Simulation summary

crystal & space group & case & functional & substitution energy [eV] \\
\hline
YInO3 & P63cm & W substituting for In, 1 in 6 & PBEsol & 0.78 \\
V5W2Cr & I4/mmm & Ni substituting for Cr, 1 in 4 & HSE06 & -1.31 \\